First-principles data

1. MnNi10 (C2/m): PBEsol+DMFT largest long-lived d-shell local moment in the paramagnetic state 3.364 Bohr magnetons, maximum short-time (τ = 0) d-shell moment 3.567 Bohr magnetons
2. CuNiS2 (P63/mmc): PBEsol+DMFT largest long-lived d-shell local moment in the paramagnetic state 0.210 Bohr magnetons, maximum short-time (τ = 0) d-shell moment 1.079 Bohr magnetons, m*/m_band 1.261
3. RuPtAgAl (F-43m): PBEsol+DMFT largest long-lived d-shell local moment in the paramagnetic state 0.498 Bohr magnetons, maximum short-time (τ = 0) d-shell moment 1.570 Bohr magnetons, m*/m_band 1.324
4. Ni3C (P6322), +0.75% biaxial strain in the (10-10) plane: PBEsol+DMFT largest long-lived d-shell local moment in the paramagnetic state 0.066 Bohr magnetons, maximum short-time (τ = 0) d-shell moment 1.055 Bohr magnetons, m*/m_band 1.375
5. TiCo8 (I4/mmm), -2.4% uniaxial strain along [001], other dimensions held: PBEsol+DMFT largest long-lived d-shell local moment in the paramagnetic state 0.511 Bohr magnetons, maximum short-time (τ = 0) d-shell moment 1.610 Bohr magnetons, m*/m_band 1.810
6. MnTiCl6 (R-3): PBEsol+DMFT largest long-lived d-shell local moment in the paramagnetic state 4.833 Bohr magnetons, maximum short-time (τ = 0) d-shell moment 4.850 Bohr magnetons
7. VNi6Ge6 (P6/mmm): PBEsol+DMFT largest long-lived d-shell local moment in the paramagnetic state 1.463 Bohr magnetons, maximum short-time (τ = 0) d-shell moment 2.339 Bohr magnetons, m*/m_band 1.967
8. WIr2Co (I4/mmm): PBEsol+DMFT largest long-lived d-shell local moment in the paramagnetic state 0.648 Bohr magnetons, maximum short-time (τ = 0) d-shell moment 1.570 Bohr magnetons, m*/m_band 1.602
9. MnBBiO (Pmc21): PBEsol+DMFT largest long-lived d-shell local moment in the paramagnetic state 4.592 Bohr magnetons, maximum short-time (τ = 0) d-shell moment 4.641 Bohr magnetons
10. Mo2Pt2Se5Te3 (P3m1): PBEsol+DMFT largest long-lived d-shell local moment in the paramagnetic state 1.379 Bohr magnetons, maximum short-time (τ = 0) d-shell moment 2.261 Bohr magnetons, m*/m_band 1.958
11. CrTe2 (Pnnm), -1% biaxial strain in the (001) plane: PBEsol+DMFT (remark: not the ground state) largest long-lived d-shell local moment in the paramagnetic state 2.602 Bohr magnetons, maximum short-time (τ = 0) d-shell moment 3.014 Bohr magnetons
12. V2TiSi2C5 (P3m1), +0.5% biaxial strain in the (0001) plane: PBEsol+DMFT largest long-lived d-shell local moment in the paramagnetic state 0.264 Bohr magnetons, maximum short-time (τ = 0) d-shell moment 1.696 Bohr magnetons, m*/m_band 1.194